DFT results

## GaAlSb2 in P-4m2, O on Sb's site, an ordered alloy, with the pure elements as reservoirs
HSE06 hybrid DFT results
remark: not checked against measurements
defect formation enthalpy with the Fermi energy at midgap: -1.54 eV
q minimizing the formation energy E_f(q) at EF = Eg/2 above the VBM: 1 e
formation energy at the VBM for charge state +1: -2.08 eV
formation energy at the VBM for charge state -1: -0.83 eV

## fluorite CaF2, interstitial Pd atom, Δμi = 0 for all elements, relative to the elemental phases
HSE06 hybrid DFT results
remark: a lower state may be missing; a hybrid suits this metal reservoir poorly; not checked against measurements
defect formation enthalpy with the Fermi energy at midgap: 4.10 eV
q minimizing the formation energy E_f(q) at EF = Eg/2 above the VBM: 1 e
formation energy at the VBM for charge state +3: -4.54 eV
formation energy at the VBM for charge state +2: -3.75 eV
formation energy at the VBM for charge state +1: -0.62 eV
formation energy at the VBM for charge state 0: 4.62 eV

## ordered GeSe0.75S0.25 in P-1, #2, interstitial Ru atom, ordered alloy, elemental reference states for all atomic chemical potentials
HSE06 hybrid DFT results
remark: a lower state may be missing; a hybrid suits this metal reservoir poorly; not checked against measurements
defect formation enthalpy with the Fermi energy at midgap: 0.78 eV
q minimizing the formation energy E_f(q) at EF = Eg/2 above the VBM: 0.00 e
formation energy at the VBM for charge state +2: -0.47 eV
formation energy at the VBM for charge state +1: 0.13 eV
formation energy at the VBM for charge state 0: 0.78 eV
formation energy at the VBM for charge state -1: 1.61 eV

## rhombohedral BaTiO3, Gd at the Ti position, Δμi = 0 for all elements, relative to the elemental phases
r2SCAN with HSE06 band edges results
remark: the guest's 4f shell is frozen; not checked against measurements
defect formation enthalpy with the Fermi energy at midgap: 1.45 eV
q minimizing the formation energy E_f(q) at EF = Eg/2 above the VBM: -1 e